Rh₂Co₂NiPtAl₆ (Imm2, No. 44) by LDA (remark: doubtful: it includes the strain energy of another functional's geometry) -> mixing enthalpy with respect to Immm RhCoNiAl₃ and Immm RhCoPtAl₃ 9.841 meV atom⁻¹